HISS gives RuCuBi2O6 [R3] (remark: not the ground state) a largest atomic spin magnetic moment of 1.792 Bohr magnetons.
PBEsol predicts that Sr3BrCl5 [Amm2, No. 38] has a formation energy from the elements of -2.50 eV per atom.